Computed values

Within r2SCAN meta-GGA, Cd2ZnSSe2 in I-4m2, No. 119 is found to have a unit-cell edge length a of 4.149 Å and a c-axis length of 17.82 Å.

Within DFT (PBEsol), HfZrTi2O8 in Cmm2, No. 35 is found to have a unit-cell edge length a of 6.664 Å, a b-axis length of 6.673 Å and a c-axis length of 6.178 Å.

MgZn4SSe4 in R3m was studied in DFT (PBEsol), where its unit-cell edge length a equals 3.976 Å and its c-axis length equals 49.06 Å.

Ge substituting for Sb (site 5 of 5) in Ga3In2Sb5 in R3m (5% Ge) was studied in DFT (PBEsol), where its unit-cell edge length a equals 4.405 Å, its c-axis length equals 54.55 Å, its average distance from the dopant site to its 4 nearest neighbors equals 2.526 Å and its ΔV_atom/V_atom equals -1.323 %.

Within DFT (PBE), GeSi5N8 in Pm, No. 6 is found to have a unit-cell edge length a of 7.718 Å, a b-axis length of 2.955 Å, a c-axis length of 7.741 Å and a conventional-cell β of 119.8 °.

Si2C3 in I-4m2 was studied in DFT (PBE), where its unit-cell edge length a equals 2.984 Å and its c-axis length equals 21.44 Å.

Tellurium-site antimony (next to 3 W) in SnWTe4 in P-6m2, No. 187 (6.25% Sb) was studied in rev-vdW-DF2, where its unit-cell edge length a equals 3.595 Å, its c-axis length equals 14.92 Å, its average distance from the dopant site to its 3 nearest neighbors equals 2.763 Å and its ΔV_atom/V_atom equals -0.970 %.

Iron-site zinc in L12 Pd3Fe in Pm-3m, No. 221 (1 in 8) was studied in DFT (PBE), where its unit-cell edge length a equals 3.889 Å, its average distance from the dopant site to its 12 nearest neighbors equals 2.771 Å and its ΔV_atom/V_atom equals 0.166 %.